Calculated properties

MgLaCuZn (F-43m), (110) surface, 12.2 Å film by r²SCAN => surface formation energy 1.0 J/m2
ordered In0.625Al0.375N (#6), neutral In-on-Al antisite defect (site 2 of 2), 32-atom supercell by HSE06 => mean outward displacement of first-shell atoms from the defect site 0.199 Å, largest displacement magnitude among host-lattice atoms 0.207 Å